When adsorbed SiH2OC(CH3)(CHC(CH3)(O)) on Mo(321) is calculated with rev-vdW-DF2, the net Bader charge of the adsorbate is -1.88 e, the ΔWF on adsorption, 1.11 nm² per adsorbate is -0.18 eV and the highest harmonic vibrational frequency of the adsorbate is 3026 1/cm.